| formula | symmetry | case | method | average distance from each atom to its closest neighbor [Å] | average nearest-neighbor distance at the 6-coordinate Hf site [Å] |
|---|---|---|---|---|---|
| rhombohedral HfTiMg2O6 | R3, rhombohedral | fixed Mg2TiGeO6 cell | DFT-PBEsol | 1.925 | 2.058 |